Computed values

r²SCAN run on ZnAg2Ba2 (C2/m) finished: mean Bader basin volume (Ba) = 32.0 Å³, mean Bader basin volume (Ag) = 34.9 Å³, mean Bader basin volume (Zn) = 26.1 Å³
r²SCAN run on Ba2CaV2O18P4 (Pc) finished: mean Bader basin volume (Ba) = 24.3 Å³, mean Bader basin volume (Ca) = 11.7 Å³, mean Bader basin volume (V) = 6.5 Å³, mean Bader basin volume (P) = 2.8 Å³, mean Bader basin volume (O) = 15.1 Å³
r²SCAN run on Mg3Mo2O8(OH)2 (P21/c) finished: mean Bader basin volume (Mg) = 4.7 Å³, mean Bader basin volume (Mo) = 11.1 Å³, mean Bader basin volume (O) = 16.9 Å³, mean Bader basin volume (H) = 2.0 Å³
r²SCAN+U run on NiLaF7 (P2_1/c) finished: mean Bader basin volume (La) = 17.7 Å³, mean Bader basin volume (Ni) = 6.0 Å³, mean Bader basin volume (F) = 14.2 Å³
r²SCAN run on MnNb2Ta5 (Pbam) finished: mean Bader basin volume (Ta) = 18.1 Å³, mean Bader basin volume (Nb) = 16.8 Å³, mean Bader basin volume (Mn) = 15.6 Å³
r²SCAN run on arsenopyrite-type RuSbTe (P2_1/c) finished: mean Bader basin volume (Ru) = 18.0 Å³, mean Bader basin volume (Sb) = 23.6 Å³, mean Bader basin volume (Te) = 25.3 Å³
r²SCAN run on NiInIO6 (P42nm) finished: mean Bader basin volume (Ni) = 8.9 Å³, mean Bader basin volume (In) = 11.2 Å³, mean Bader basin volume (I) = 8.6 Å³, mean Bader basin volume (O) = 12.5 Å³
r²SCAN run on Bi2ZnTi5 (I4/mcm) finished: mean Bader basin volume (Ti) = 13.6 Å³, mean Bader basin volume (Zn) = 20.2 Å³, mean Bader basin volume (Bi) = 30.3 Å³